With r2SCAN+rVV10, we obtain for I4/mcm TlInTe2(110) on P21/c HfO2(11-1) an interfacial work of separation of 0.472 J/m², a shortest film–substrate distance of 2.62 Å and an interface dipole potential step ΔV of -0.434 eV.